Computed values

Ti-substituted Pbca Hf₀.₅Zr₀.₅O₂ (antipolar orthorhombic), Ti/(all cations) = 6.25%, polar-phase (111) in-plane lattice, ε_∥ = +1%, this phase in its lowest-energy epitaxial orientation, single quasirandom Hf₁₅Zr₁₅Ti₂O₆₄ supercell; HSE06 on r2SCAN+rVV10 geometries (remark: not checked against measurements); E_HOMO − E_HOMO(polar Pca2_1 film), anion-aligned -0.07 eV; anion-aligned conduction band edge, with the polar Pca21 film's conduction band edge as zero -0.16 eV
antipolar orthorhombic Pbca HfO₂, ε_xx = ε_yy = -1% referred to the polar phase's (011) plane, this phase's own lowest-energy orientation; HSE06 on r2SCAN+rVV10 geometries (remark: not checked against measurements); E_HOMO − E_HOMO(polar Pca2_1 film), anion-aligned -0.14 eV; anion-aligned conduction band edge, with the polar Pca21 film's conduction band edge as zero -0.20 eV